interstitial H in amorphous Ga-Zn oxide (Ga:Zn = 1:5) (150-atom sample no. 3) was studied in HISS (remark: a learned potential made the glass; not checked against measurements), where its transition level below conduction band (+1/-1, between each charge's most stable site, counting only the hydride at -1) equals -0.31 eV and its transition level below conduction band (+1/-1, between each charge's most stable site) equals -0.26 eV.
One CO2 molecule in amorphous phase of Si4O5N2 (at one cell's bottleneck, in a ring of 7 Si, 3 N and 4 O atoms, centred 2.2 Å from the nearest atom of the undisturbed glass, closest contact O to O 2.42 Å) was studied in PBE0-D3(BJ) on r2SCAN+rVV10 geometries (remark: not checked against measurements; a learned potential made the glass; for the intact gas, which may also react with the glass), where its barrier to permeation (highest point of the easiest path through the glass, relative to the free gas) equals 2.64 eV and its barrier to diffusion (highest point of the easiest path through the glass, relative to the lowest site) equals 2.98 eV.
Within r²SCAN, a Zn atom (bonded to 4 O at 1.92 to 2.04 Å) in a-InGaZnO4 at a low density of 5.53 g/cm³ (defect-free, quenched sample 7) (remark: such values missed their lab check; a learned potential made the glass) is found to have a quadrupole coupling C_Q of ⁶⁷Zn of -8.8 MHz and a field-gradient asymmetry η of 0.89.
the reaction 3 Rh(CH2CHCH2)(CO)2(g) + 4 SiH3N(CH3)2(g) → Rh3Si4(s) + 3 CH3CHCH2(g) + 4 HN(CH3)2(g) + 6 CO(g) + 5/2 H2(g) was studied in ωB97M(2) with measured sublimation enthalpies and rev-vdW-DF2's formation energy of the solid (remark: the same calculation in ωB97M-V missed its lab check), where its reaction enthalpy at 298 K equals -3.72 eV.
Within r²SCAN, a Si dangling bond (backed by two Si and one O) near the interface of SiO2 on Si(001) (model 3) (0.8 Å into the Si from interface 2) (remark: one site in one model; shallow levels aren't counted) is found to have a stable charge with the Fermi level at the VBM of Si of 1 e and a stable charge with the Fermi level at the CBM of Si of 0.00 e.
The reaction Si-C + NH3 → Si-NH2 + H-C of one molecule with one Si-C bond in SiBCN glass (H atomic fraction 8%, model stoichiometry Si28B24N54C8H10) (at one 1.77 Å bond picked for a low transition state and for a low product, with the attacked Si bonded to 2 N and 1 C, and the leaving C to 1 B and 2 Si at angles of 110° and 117° to the bond, at the transition state) was studied in r2SCAN+rVV10 (remark: the glass is a bond-switching model; the attacked bond doesn't fully break), where its imaginary wavenumber with the rest of the glass held still equals 1493 cm-1, its distance from the attacked Si to the leaving C equals 1.90 Å, its distance from the attacked Si to the molecule's N equals 1.77 Å, its distance from the molecule's N to the transferred H equals 1.40 Å and its distance from the leaving C to the transferred H equals 1.43 Å.
Within harmonic transition-state theory on r2SCAN+rVV10//rev-vdW-DF2, the reaction Rh(acac)(CO)2* → Rh(CH3C(O)CHC(CH2)O)(CO)2* + H* on Rh(111) precovered with 23.5 B per nm² (1.57 nm² cell, acac: acetylacetonate) (remark: the same calculation in rev-vdW-DF2 missed its lab check on clean surfaces' barriers; the layer has a lower arrangement that the search missed; the barrier may be too high, as the path starts above the reactants' lowest state; the surface itself rearranges; the search may have missed a lower arrangement of the layer; the slab's lower magnetic state isn't used; may be too fast, as any rise to the separated fragments isn't counted) is found to have a log10 of the reaction probability per collision from the gas (300 °C) of 0.0.
tetragonal (P42/nmc) ZrO2 with Y on 12.5% of the cation sites, Si on 6.25% of the cation sites and compensating vacancies on 3.12% of the O sites (stress-free, one quasi-random Zr26Y4Si2O62 cell) was studied in r2SCAN+rVV10, where its effective coordination number of O equals 3.2 and its mean bond length of O equals 2.104 Å.
Within r²SCAN, an O atom (neighbours Ga at 1.83 Å (which has 4 O), Ga at 1.93 Å (5 O), Ga at 1.96 Å (4 O); 1.99 Å from the defect) at an O vacancy (charge +1; the missing O was bonded to 3 Ga; nearest metals Ga at 1.6 Å, Ga at 1.9 Å, Ga at 2.3 Å, Ga at 3.0 Å and Ga at 3.7 Å) in Ga2O3 (amorphous) (remark: not checked against measurements; a learned potential made the glass; this form is never the stable one in HSE06) is found to have an isotropic ¹⁷O hyperfine coupling of -66.3 MHz, a principal ¹⁷O hyperfine value (smallest in size) of -56.2 MHz, a principal ¹⁷O hyperfine value (middle in size) of -56.6 MHz and a principal ¹⁷O hyperfine value (largest in size) of -86.2 MHz.
Within CCSD(T)//PBE0-D3(BJ), the gas-phase reaction MgI2 → MgI + I (remark: not checked against measurements) is found to have a bond dissociation enthalpy at 298 K of 324.4 kJ/mol.
Within r2SCAN+rVV10, polar orthorhombic (Pca21) ZrO2 with Y on 6.25% of the cation sites and compensating vacancies on 1.56% of the O sites ((001) film at -1% biaxial strain, one quasi-random Zr30Y2O63 cell) (remark: not checked against measurements) is found to have a lattice constant a of 5.228 Å, a lattice constant b of 5.026 Å and a lattice constant c of 5.146 Å.
Within r2SCAN+rVV10, the reaction Ru(EtCp)2 → Ru(EtCp)* + EtCp* (Ru(EtCp)2 = bis(ethylcyclopentadienyl)ruthenium) at a full inhibitor layer of butylphosphonic acid (bound by BuPO3H2 → PC4H10O3* + ½ H2; 5.4 per nm²), less one molecule per cell, on bare Cu(111) (1.48 nm² cell) (remark: not checked against measurements; a surface atom is drawn up, over an unknown barrier; from a constrained structure, not a true saddle; the inhibitors move aside, over an unknown barrier; the reference layer relaxed to a lower form) is found to have a transition-state energy (relative to the separated reactants) of 3.78 eV, an activation barrier (from the adsorbed state) of 4.31 eV and a shift of the transition-state energy by the inhibitor (inhibited less uninhibited surface, each at its best site) of 3.91 eV.
Within ωB97M-V//ωB97X-D3(BJ), the reaction GaBr⁺(g) → Ga⁺(g) + Br(g) (remark: not checked against measurements) is found to have a dissociation energy at 0 K of 0.40 eV.
aqueous [Cu(C10H12N2O8)(H2O)]³⁻ (distorted trigonal bipyramidal, singlet, ligand bound by 2 amine N and 2 carboxyl O; ligand, in any protonation state: ethylenediaminetetraacetate) was studied in B3LYP-D4/C-PCM with no outer waters, where its O-H bond length of the most positive H equals 0.993 Å, its zero-point energy equals 681.2 kJ/mol and its coordination number of Cu equals 5.
The reaction Si-O + H2O → Si-OH + H-O of one molecule with one Si-O bond in amorphous phase of CaMgSi2O6 (at the bond with the lowest transition state found) was studied in r2SCAN+rVV10 (remark: barely checked against measurements; a learned potential made the glass; probably about 0.2 eV too low, to judge by coupled cluster on molecules; the search is unsure in glasses with a metal; includes the molecule's move from another atom, where it may react more easily), where its activation barrier (from the molecule's lowest state beside the bond) equals 0.39 eV.
An O atom (bonded to 3 Hf at 2.04 to 2.22 Å; 6.1 Å into the amorphous HfO2 from the interface) in a stack of simulation model 2 of a non-crystalline HfO2 layer over non-crystalline SiO2 was studied in r2SCAN ΔSCF on HSE06 geometries (remark: atoms' shifts narrowly missed their lab check; one small model of the interface), where its core-level O 1s binding-energy shift (relative to the mean line inside the amorphous HfO2) equals 0.25 eV.
One Kr atom in amorphous phosphosilicate with a 1:8 phosphorus-to-silicon atom ratio (represented by Si32P4O74) (at one cell's bottleneck, in a ring of 9 Si, 1 P and 10 O atoms, centred 2.29 Å from the nearest atom of the undisturbed glass, closest contact Kr to O 2.78 Å) was studied in r2SCAN on r2SCAN+rVV10 geometries (remark: not checked against measurements; the glass is a bond-switching model), where its barrier to permeation (highest point of the easiest path through the glass, relative to the free gas) equals 1.82 eV and its barrier to diffusion (highest point of the easiest path through the glass, relative to the lowest site) equals 1.52 eV.
The C_i–S_Si complex in diamond cubic silicon in Fd-3m (net spin 1 μB at charge +1 and 0 μB at charge 0) was studied in r²SCAN (remark: the same atoms are lower as another defect; one charge would lose its carrier to a band; such energies were too low in their lab check), where its vertical emission energy if radiative (electron capture at charge +1) equals 0.71 eV and its vertical photoionization energy (hole release from charge +1) equals 0.07 eV.
Within transition-state theory on r2SCAN+rVV10, the reaction NH2* + aniline → NHPh* + NH3 (surface group's replacement) on α-cristobalite SiO2(101) surface with 4.9 NH2/nm² (1.63 nm² cell) (remark: not checked against measurements; the surface is metastable, as it has a lower form) is found to have a log10 of the rate constant of crossing the barrier in s⁻¹ (from the adsorbed state, 100 °C) of -7.4, a log10 of the rate constant of crossing the barrier in s⁻¹ (from the adsorbed state, 200 °C) of -3.3, a log10 of the rate constant of crossing the barrier in s⁻¹ (from the adsorbed state, 300 °C) of -0.6 and a log10 of the rate constant of crossing the barrier in s⁻¹ (from the adsorbed state, 400 °C) of 1.3.
Within one-shot HSE06 on r2SCAN+rVV10 orbitals and geometries, a free-standing (101) film of 8 cation layers cut from polar orthorhombic (Pca21) HfO2 (polar axis c, at -1.5% biaxial strain, with 1 × (OH⁻ added on the positive face and H⁺ added on the negative face) per 35 Å² cell) (remark: not checked against measurements; sensitive to the arrangement of H; the k-mesh can miss a band edge) is found to have an ionisation energy (polarization's positive face) of 6.93 eV, an ionisation energy (polarization's negative face) of 6.81 eV, an electron affinity (polarization's positive face) of 1.48 eV, an electron affinity (polarization's negative face) of 1.36 eV and a computed band gap (counting any surface states) of 5.45 eV.
Within PBEsol, TiO2 (anatase, 8 f.u.) with Ti partially replaced by 1 La and 1 Sb (lowest arrangement found, stress-free) (remark: the same calculation in r2SCAN+rVV10 missed its lab check; the rutile cell is partly reconstructed; functionals give different forms of the rutile cell; these methods wrongly put other TiO2 phases below rutile) is found to have an energy relative to the rutile phase of -53.9 meV per formula unit.
Within ωB97M-V//ωB97X-D3(BJ), the gas-phase dissociative ionization e⁻ + Ge(OH)(hfac) → Ge(hfac)⁺ + OH + 2 e⁻ (hfac: hexafluoroacetylacetonato) (remark: not checked against measurements) is found to have a thermochemical threshold energy at 0 K of 10.87 eV.
Within DD-PBE0 on HSE06 geometries, N_O in rutile tin dioxide (charge +1, spin 1, about Cs symmetry, nucleus: Sn with 5 O at 1.99 to 2.06 Å and 1 N at 2.43 Å, 2.43 Å from the atom with the most spin) (remark: this charge is never the stable one; the isotropic part lacks core polarization) is found to have an isotropic ¹¹⁹Sn hyperfine coupling a of 293 MHz and an axial ¹¹⁹Sn hyperfine coupling b (A∥ = a + 2b) of -6.99 MHz.
Within scalar-relativistic r2SCAN, an isolated pair of neutral Tl and Bi atoms (lowest electronic state found) is found to have an energy of the next electron configuration found above the lowest (0.45 Å apart) of 0.49 eV, an energy of the next electron configuration found above the lowest (0.5 Å apart) of 0.04 eV, an energy of the next electron configuration found above the lowest (0.8 Å apart) of 0.27 eV, an energy of the next electron configuration found above the lowest (0.9 Å apart) of 0.77 eV, an energy of the next electron configuration found above the lowest (1 Å apart) of 0.86 eV and an energy of the next electron configuration found above the lowest (2 Å apart) of 0.60 eV.
the reaction Ir(acac)3* → Ir(CH3C(O)CC(CH3)O)(acac)2* + H* on Ir(111) precovered with 15.5 Si per nm² (1.61 nm² cell, acac: acetylacetonate) was studied in harmonic transition-state theory on RPBE//rev-vdW-DF2, where its log10 of the reaction probability per collision from the gas (300 °C) equals -33.6.
the aqueous cleavage of the Si-O bond of Si(OH)-O at a corner of the prism Si6O9, on the edge between its two triangles, whose other corners bear H (a cluster model of SiO2) by HF with H3O⁺ (3 further explicit waters, etchant at 1 mol/L, its parts already together, associative path) was studied in r2SCAN-D4/SMD//B3LYP-D4 (remark: this method missed its lab check), where its Gibbs energy barrier at 25 °C (largest rise from the reactants or any minimum reached first) equals 67.2 kJ/mol and its log10 of the Eyring rate per bond in s⁻¹ (25 °C, 1 mol/L of preassociated etchant) equals 1.0.
Within ωB97M(2)//PBE0-D3(BJ), the gas-phase reaction PH2(OtBu) → PH2(OH) + Me2C=CH2 (remark: not checked against measurements) is found to have a reaction enthalpy at 298 K of 70.5 kJ/mol.
one N atom on free-standing monolayer h-BN with a single N vacancy (the relaxed defect's two sides differ, and one is called the upper) was studied in r2SCAN+rVV10 (remark: barely checked against measurements), where its binding energy (at its deepest site, against the free atom, positive if bound) equals 12.73 eV, its energy relative to ½ N2 (at its deepest site) equals -7.96 eV and its energy relative to an adatom on the pristine sheet (at its deepest site) equals -12.55 eV.
Within PBEsol, Dy-doped anatase TiO2 with 2 Dy substituting for Ti and 1 oxygen vacancy per 16 formula units (lowest arrangement found, stress-free, space group P1, the ideal anatase cell's axes a ≤ b, single domain at 0 K and fixed strain) (remark: the same calculation in r2SCAN+rVV10 missed its lab check; the anatase cell is probably only metastable; functionals disagree on whether it's polar; seems to include a switch that may be irreversible; the cell is polar, so this may be a frozen ferroelectric's response) is found to have a permittivity between fields of ±1 MV/cm (along a) of 77.8, a polarization induced by 1 MV/cm (along a, in the stiffer sense) of 4.36 μC/cm², an energy density stored at 1 MV/cm (along a, in the stiffer sense) of 2.14 J/cm³, a polarization induced by 1 MV/cm (along a, in the softer sense) of 9.25 μC/cm² and an energy density stored at 1 MV/cm (along a, in the softer sense) of 2.36 J/cm³.
the gas-phase ion-pair formation e⁻ + AlEt3 → AlEt2⁺ + C2H5⁻ + e⁻ was studied in ωB97M-V//ωB97X-D3(BJ) (remark: not checked against measurements), where its thermochemical threshold energy at 0 K equals 9.50 eV.
Within rev-vdW-DF2, the elementary step CH2CH* → CH2* + CH* over the Si termination of hexagonal MoSi2(10-11) (remark: not checked against measurements) is found to have a reaction energy (each species adsorbed separately) of -0.13 eV.
The Si vacancy in 4H-silicon carbide in P63mc (4H polytype, quasi-cubic (k) Si site, charge +2, no free-carrier scattering, 1e20 defects/cm³) was studied in HSE06 (partly with r2SCAN force constants) + T-matrix and Boltzmann transport (remark: the same calculation in r2SCAN missed its lab check on dopants that give free carriers; the defect's scattering is probably a little low; the change in the bonds probably reaches beyond the atoms calculated; rough, as its electronic state depends on the k-points; a lower structure may have been missed; this charge state may not be the stable one), where its lattice thermal conductivity at 300 K (perpendicular to c) equals 145 W/(m K) and its lattice thermal conductivity at 300 K (along c) equals 130 W/(m K).